PBEsol gives a kink in the [11̄0]-directed step bounding the (110) terrace of rhodium (Fm3̄m, No. 225) (modeled as a stepped and kinked (15 17 3̄) surface, not reconstructed, inter-kink distance = 8.0 Å, terrace width = 10.1 Å) a reduction in kink energy due to relaxation of 11 meV and an additional missing neighbours per kink compared with the unkinked step (within 3.20 Å) of 1.